We ran rVV10 on a two-dimensional (2D) nanosheet of rhombohedral graphite (carbon) [No. 166] (3 layers) and found that its calculated Eg is 0.0 eV. In the lab, C (graphene) shows a band gap of 0.0 eV (monolayer, large-area graphene, zero-gap). We ran HSE06@PBE on a two-dimensional (2D) nanosheet of orthorhombic Al2PCl [No. 31] (1 layer) and found that its electron affinity (EA) is 5.1 eV. When the (110) surface of BeFeCoSi [F-43m] (7.5 Å film) is calculated with LDA (remark: doubtful: it includes the strain energy of another functional's geometry), the surface energy is 3.1 J/m2. We ran GGA-PBE on a (0001)-oriented trigonal SrCd2As2 surface [No. 164] (22.0 Å film) and found that its electron affinity (EA) is 4.1 eV. We ran vdW-DF-cx on hexagonal Ba5Al5Pb [No. 187] and found that its DOS near EF (about ±0.4 eV) is 0.446 states/eV per atom. When collapsed tetragonal calcium iron arsenide [No. 139] is calculated with GGA-PBEsol, the DOS near EF (about ±0.4 eV) is 0.624 states/eV per atom. We ran PET-OMat-S (machine-learned potential) on a (100)-oriented orthorhombic Cu3Al surface [No. 59] (8.5 Å film) and found that its surface energy is 1.4 J/m2. We ran GGA-PBE on a two-dimensional (2D) nanosheet of MnPSeS2 (remark: not the ground state; doubtful) and found that its work function is 4.9 eV. When orthorhombic W3Si4Ge2 [No. 42] is calculated with SevenNet-l3i5 (machine-learned potential), the bulk modulus is 221 GPa. When a (110)-oriented rock-salt sodium bromide surface [No. 225] (4.3 Å film) is calculated with HSE06, the VBM depth below vacuum is 7.1 eV. When a neutral vacancy on the ruthenium sublattice (V_Ru) in rhombohedral RuCuAl4 [No. 166] (24-atom cell, from the pure elements) is calculated with PET-MAD-S 1.6 (machine-learned potential), the formation enthalpy is 1.8 eV. We ran GGA-PBEsol on a (100)-oriented orthorhombic ordered Ga0.6Al0.4P0.6As0.4 surface [No. 44] (7.8 Å film) and found that its surface energy is 0.8 J/m2. When zinc-blende ZnSe [No. 216] is calculated with AM05, the calculated Eg is 1.3 eV. Measurements on it find a band gap of 2.67 eV (cubic, 300 K). We ran PBE+D3(BJ) on nitrogen incorporated on the oxygen sublattice (N_O) in hexagonal dilithium peroxide [No. 194] (1 in 16) and found that its net spin magnetic moment per cell is 1 Bohr magnetons and its largest atomic spin magnetic moment is 0.551 Bohr magnetons. When zinc-blende CdS [F-43m] is calculated with PBE+D4, the effective mass of electrons is 0.12 m0. When CdS (P63mc) is measured, the electron mass is 0.21 m_e (average weighted mass). When phosphorus incorporated on the selenium sublattice (P_Se) (site 1 of 3) in trigonal TiMoSSe3 [No. 156] (1 in 12) is calculated with PBE+D3(BJ), the lattice constant a is 3.306 Å, the c-axis lattice parameter is 12.29 Å, the ⟨dNN⟩ (dopant site, 3-fold coordination) is 2.416 Å and the change in average atomic volume is -1.301 %. When a neutral vacancy on the potassium sublattice (V_K) in tetragonal potassium chloropalladite [No. 123] (28-atom cell) is calculated with r²SCAN, the net spin magnetic moment per cell is 0.999 Bohr magnetons and the largest atomic spin magnetic moment is 0.141 Bohr magnetons. When a (010)-oriented slab of titanium digermanide (about 11 Å thick) is calculated with GGA-PBEsol, the lattice constant a is 4.994 Å, the unit cell dimension b is 8.739 Å, the mean NN distance is 2.594 Å and the distance between the outermost atomic planes is 9.716 Å. When orthorhombic ordered Zr0.5Ti0.5AlSb [No. 22] is calculated with GGA-PBEsol, the DOS near EF (about ±0.4 eV) is 0.460 states/eV per atom. When N substituting for C in zinc-blende GeC [F-43m] (1 in 16) is calculated with PBE+D3 (remark: doubtful: it includes the strain energy of another functional's geometry), the substitution energy is 0.3 eV. When mercury incorporated on the aluminum sublattice (Hg_Al) (site 2 of 2) in D022 titanium trialuminide (1 in 27) is calculated with revPBE, the DOS near EF (about ±0.4 eV) is 0.477 states/eV per atom. When silver incorporated on the strontium sublattice (Ag_Sr) in rhombohedral SrPb3S2Se2 [No. 166] (1 in 4) is calculated with GGA-PBEsol, the calculated width of the largest electronic gap close to EF is 0.621 eV and the calculated energy gap between occupied and unoccupied states is 0.000 eV. When rock-salt RbF [Fm-3m] is calculated with HSE06@PBE, the calculated Eg is 7.8 eV. As measured, it has a band gap of 10.3 eV (NaCl structure). We ran MACE-MPA-0 (machine-learned potential) on arsenic incorporated on the sulfur sublattice (As_S) (site 2 of 2) in rhombohedral Cd3SSe2 [No. 146] (1 in 4) and found that its substitution energy is 1.3 eV.